* gaseous Rh(NMe2)⁺, quartet, cation of: (dimethylamido)rhodium: ωB97X-D3(BJ) (remark: a ground state's spin is unsure) net Hirshfeld charge on the Rh atom 0.68 e, net Hirshfeld charge on the dimethylamide ligand 0.32 e, Hirshfeld Nα − Nβ for the Rh atom 2.06, integrated spin density on the dimethylamido moiety (Hirshfeld partitioning) 0.94